First-principles data

| compound | symmetry | theory | remark | ΔH<sub>f</sub> [eV per atom] |
|---|---|---|---|---|
| PbGe<sub>2</sub> | P-3m1 | DFT-PBEsol | - | 0.22 |
| InAl3As2Sb2 | R3m | DFT (r2SCAN) | - | -0.36 |
| Te<sub>4</sub>Bi<sub>3</sub>AsSe<sub>2</sub> | Cm | optPBE-vdW | - | -0.23 |
| TaPtSe<sub>3</sub>Te | Cm | HSE06+D3(BJ) | - | -0.52 |
| BaAl2H2 | P-3m1 | hybrid DFT (HSE06) | - | -0.41 |
| MgZn<sub>5</sub>Te<sub>6</sub> | P3m1 | N12 | doubtful: it includes the strain energy of another functional's geometry | -0.43 |
| VTi<sub>2</sub>Se<sub>4</sub>Te<sub>2</sub> | C2/m | hybrid DFT (HSE06) | doubtful: it includes the strain energy of another functional's geometry | -1.01 |
| ZrNb<sub>3</sub>C<sub>3</sub> | R3m | N12 | - | -0.60 |